DFT results

single Cu adatom at a close-packed step on Cu(100) with Ti in every other edge site by transition-state theory on PBEsol (remark: the same calculation in r2SCAN+rVV10 missed its lab check on barriers; the added element's arrangement is assumed) -> jump rate per path over the step edge to the lower terrace at 25 °C 0.44 s⁻¹, jump rate per path over the step edge to the lower terrace at 100 °C 180 s⁻¹, jump rate per path over the step edge to the lower terrace at 250 °C 170000 s⁻¹, jump rate per path over the step edge to the lower terrace at 400 °C 7.8e+06 s⁻¹
a single Rh adatom at a B step (with a triangular microfacet), with Ge in every second site of its edge, of Rh(111) by transition-state theory on RPBE with PBEsol's prefactor (remark: the same calculation in r2SCAN+rVV10 missed its lab check on barriers; the adatom is metastable, as it's lower once it enters or rearranges the surface; the added element's arrangement is assumed) -> jump rate per path over the step edge to the lower terrace at 25 °C 63000 s⁻¹, jump rate per path over the step edge to the lower terrace at 100 °C 2e+06 s⁻¹, jump rate per path over the step edge to the lower terrace at 250 °C 1.1e+08 s⁻¹, jump rate per path over the step edge to the lower terrace at 400 °C 9.8e+08 s⁻¹